TlSbF6(11-20) in R-3, No. 148
functional: r²SCAN+rVV10
surface energy: 0.21 J/m²

ZrRhBi(100) in F-43m, No. 216
functional: r2SCAN meta-GGA
surface energy: 1.53 J/m²

B2 HfRh(210)
functional: r2SCAN meta-GGA
surface energy: 1.90 J/m²

Ni7PdSi8(02-1) in P-1, No. 2, no spin
functional: r2SCAN meta-GGA
surface energy: 1.82 J/m²

Sb2OTe2(110) in P4/nmm, No. 129
functional: r²SCAN+rVV10
remark: perhaps lowered by a distortion
surface energy: 0.19 J/m²

Sc2Al3(331) in Fdd2, No. 43
functional: r2SCAN meta-GGA
surface energy: 1.43 J/m²

β-Mg2SiO4(001)
functional: r2SCAN meta-GGA
remark: may be polar
surface energy: 2.19 J/m²

NbI2Cl2(121) in Immm, No. 71
functional: r²SCAN+rVV10
surface energy: 0.26 J/m²

Y5HgTe4(110) in I4/m, No. 87
functional: r²SCAN+rVV10
surface energy: 0.76 J/m²

GdCdSn(10-14) in P63/mmc, No. 194
functional: r2SCAN meta-GGA
surface energy: 0.92 J/m²

MgZnS2(010) in Pna21, No. 33
functional: r²SCAN+rVV10
surface energy: 0.67 J/m²

Mn3Co(010) in Cmcm, No. 63
functional: r2SCAN meta-GGA
surface energy: 1.88 J/m²

CdSiP2 chalcopyrite(110)
functional: r²SCAN+rVV10
surface energy: 0.95 J/m²

L10 NiPt(001) in P4/mmm, No. 123
functional: r2SCAN meta-GGA
surface energy: 2.37 J/m²

AsTe in Fm-3m, (210) surface
functional: r²SCAN+rVV10
surface energy: 0.43 J/m²

half-Heusler NbRuSb in F-43m, (110) surface
functional: r²SCAN+rVV10
surface energy: 2.24 J/m²

Th4B2C4O(111) in C2/m, No. 12
functional: r2SCAN meta-GGA
surface energy: 1.31 J/m²

CaCu5 in P6/mmm, (20-21) surface
functional: r2SCAN meta-GGA
surface energy: 1.34 J/m²

AgIn3P2Te2 in P-4m2, (001) surface
functional: r²SCAN+rVV10
remark: may be polar
surface energy: 0.91 J/m²

NiPdSn4(112) in P4/mmm, No. 123, no spin
functional: r2SCAN meta-GGA
surface energy: 0.66 J/m²

Ruddlesden–Popper Ba3Sn2O7(001)
functional: r²SCAN+rVV10
surface energy: 0.69 J/m²

YRh5(20-21) in P6/mmm, No. 191
functional: r2SCAN meta-GGA
surface energy: 1.93 J/m²

CaGe(BO3)2 in R-3, (01-12) surface
functional: r2SCAN meta-GGA
surface energy: 1.06 J/m²

A15 Nb3Ir(321)
functional: r2SCAN meta-GGA
surface energy: 2.87 J/m²